Simulation summary

- sodium lithium magnesium sulfide NaLiMgS2 [P3m1]: r2SCAN+U ΔSCF (by force constants at a structure that a learned potential relaxed and DFT didn't) luminescence bandwidth of divalent europium at room temperature 188 meV
- Sr3PO4N [Cc]: a calculation of Eu²⁺'s light (r2SCAN+U ΔSCF and a learned potential's force constants) luminescence bandwidth of divalent europium at room temperature 252 meV
- K3B6O10Br [R3m]: a calculation of Eu²⁺'s light (r2SCAN+U ΔSCF and a learned potential's force constants) luminescence bandwidth of divalent europium at room temperature 290 meV
- CaMgSiS4 [Pnma]: a calculation of Eu²⁺'s light (r2SCAN+U ΔSCF and a learned potential's force constants) luminescence bandwidth of divalent europium at room temperature 222 meV
- potassium bromide (KBr) [P63/mmc]: a calculation of Eu²⁺'s light (r2SCAN+U ΔSCF and a learned potential's force constants) luminescence bandwidth of divalent europium at room temperature 157 meV